Calculated properties

- Ba2YTaO6 (I4/m), (121) surface: r²SCAN γ_surf 1.37 J/m2